Simulation summary

Compound & Space group & System & Functional & Remark & Result & measured \\
\hline
N₂TaV & P6̄, No. 174 & +2% biaxial strain in the (0001) plane & DFT-PBE & - & cell length a 5.192 Å; length of lattice vector c 5.639 Å; crystal density 9.836 g/cm³; mean nearest-neighbor separation 2.020 Å; shortest V nearest-neighbour distance 1.952 Å; longest V–neighbour distance in the first coordination sphere 2.138 Å & - \\
O₄TiV & Pnc2, No. 30 & -2.4% biaxial strain in the (100) plane & DFT-PBEsol & - & cell length a 4.959 Å; b 4.370 Å; length of lattice vector c 5.308 Å; crystal density 4.700 g/cm³; mean nearest-neighbor separation 1.853 Å; shortest V nearest-neighbour distance 1.848 Å & - \\
FeNiBi2 & Cmmm & - & DFT-PBEsol & - & cell length a 5.393 Å; b 9.780 Å; length of lattice vector c 8.896 Å; crystal density 11.31 g/cm³; mean nearest-neighbor separation 2.703 Å; shortest Ni nearest-neighbour distance 2.697 Å & - \\
HfSi₄Ti₃ & Pmmm, No. 47 & +3% biaxial strain in the (001) plane & DFT-r2SCAN & - & cell length a 3.813 Å; b 4.416 Å; length of lattice vector c 7.443 Å; crystal density 5.756 g/cm³; mean nearest-neighbor separation 2.647 Å; shortest Hf nearest-neighbour distance 2.710 Å & - \\
SSeW & P6̄m2, No. 187 & - & PBE+D3(BJ) & - & cell length a 3.212 Å; length of lattice vector c 12.45 Å; crystal density 8.801 g/cm³; mean nearest-neighbor separation 2.472 Å & - \\
CoPtNi4Cu2 & P3m1 & - & DFT-PBEsol & - & cell length a 2.549 Å; length of lattice vector c 32.63 Å; crystal density 11.14 g/cm³; mean nearest-neighbor separation 2.456 Å; shortest Ni nearest-neighbour distance 2.406 Å; longest Ni–neighbour distance in the first coordination sphere 2.653 Å & - \\
Mn5Si3-type Si₃Y₅ & - & -0.5% uniaxial strain along [0001] & DFT-r2SCAN & - & cell length a 8.460 Å; length of lattice vector c 6.366 Å; crystal density 4.450 g/cm³; mean nearest-neighbor separation 2.945 Å; shortest Y nearest-neighbour distance 2.909 Å; longest Y–neighbour distance in the first coordination sphere 3.792 Å & unstrained Si3Y5 (Mn5Si3 type, P63/mcm): a = 8.429, c = 6.352 Å; unstrained Si3Y5 (P63/mcm): density 4.56 g/cm³ (X-ray) \\
Ge₂HfO₈Zr & Pmm2, No. 25 & - & PBE+D3(BJ) & - & cell length a 3.375 Å; b 3.508 Å; length of lattice vector c 10.82 Å; crystal density 7.037 g/cm³; mean nearest-neighbor separation 1.950 Å; shortest Ge nearest-neighbour distance 1.897 Å & - \\
FNaO₁₅V₆ & Amm2, No. 38 & - & PBE+U & - & cell length a 3.666 Å; b 10.13 Å; length of lattice vector c 14.25 Å & - \\
Ba2ZrTiO6 & P4/mmm & -0.5% uniaxial strain along [001] & DFT-PBEsol & - & cell length a 4.110 Å; length of lattice vector c 8.100 Å; crystal density 6.186 g/cm³; mean nearest-neighbor separation 2.172 Å; shortest O nearest-neighbour distance 1.931 Å; longest O–neighbour distance in the first coordination sphere 2.119 Å & - \\
2H-CSi & P6₃mc, No. 186 & -2% uniaxial strain along [1-100] & DFT-PBE & - & cell length a 3.049 Å; length of lattice vector c 5.081 Å; crystal density 3.217 g/cm³; mean nearest-neighbor separation 1.873 Å; shortest Si nearest-neighbour distance 1.873 Å; longest Si–neighbour distance in the first coordination sphere 1.905 Å & unstrained CSi (2H wurtzite, P63mc): density 3.2 g/cm³ (single crystal, X-ray density, X-ray diffraction); unstrained CSi (α, hexagonal, P63mc): a = 3.082, c = 5.039 Å \\
Ag₉InSn₂ & P6̄m2, No. 187 & -2.4% biaxial strain in the (11-20) plane & DFT-PBE & - & cell length a 3.073 Å; length of lattice vector c 28.12 Å; crystal density 9.273 g/cm³; mean nearest-neighbor separation 2.912 Å; shortest Ag nearest-neighbour distance 2.872 Å; longest Ag–neighbour distance in the first coordination sphere 3.219 Å & - \\
B32 GaLi & - & - & DFT-PBEsol & doubtful & cell length a 6.153 Å; mean nearest-neighbor separation 2.664 Å & a = 6.208 Å (NaTl type (B32)) \\
Ge₅N₈Si & Pm, No. 6 & -1.2% biaxial strain in the (001) plane & DFT-PBEsol & - & cell length a 7.877 Å; b 3.018 Å; length of lattice vector c 8.022 Å; crystal density 5.028 g/cm³; mean nearest-neighbor separation 1.799 Å; shortest N nearest-neighbour distance 1.737 Å & - \\
Y6ScInN8 & C2/m & +2% biaxial strain in the (001) plane & DFT-PBEsol & - & cell length a 22.50 Å; b 3.459 Å; length of lattice vector c 5.818 Å; crystal density 5.933 g/cm³; mean nearest-neighbor separation 2.384 Å; shortest Sc nearest-neighbour distance 2.318 Å & - \\
C₂NbSi & P3m1, No. 156 & - & DFT-PBE & - & cell length a 3.212 Å; length of lattice vector c 16.58 Å; crystal density 4.878 g/cm³; mean nearest-neighbor separation 1.969 Å; shortest C nearest-neighbour distance 1.904 Å; longest C–neighbour distance in the first coordination sphere 2.157 Å & - \\